Computed values

| Crystal | System | Method | Remark | Result |
|---|---|---|---|---|
| BAs (F-43m) with Mg on 3.12% of the B sites (1.1×10²¹ cm⁻³) | periodic array of neutral dopants, at the undoped r2SCAN lattice, no spin-orbit coupling | TASK on r2SCAN geometries | not checked against measurements | shift on doping of the lowest level into which the valence band edge splits -1.081 eV; spectral weight of the lowest level into which the valence band edge splits 14 %; shift on doping of the second-lowest level into which the valence band edge splits 0.243 eV; spectral weight of the second-lowest level into which the valence band edge splits 83 % |
| alpha-cristobalite SiO2 (101) surface carrying 4.9 × 10¹⁴ single silanols/cm² | band of the bend of OH bonded to Si (mixed with the Si-O stretch of OH bonded to Si; motion of the slab's own bonds; one mode per cell) at the reacting site before the step O-SiMe3* + ZrCp(NMe2)3 → O-Zr(C5H5)(NMe2)2* + SiMe3(NMe2) (earlier: SiMe3(NMe2) binds at O-H and loses NMe2 as HNMe2), 1.6 nm² cell | r2SCAN+rVV10 | - | share of the named motion in the band 63 % |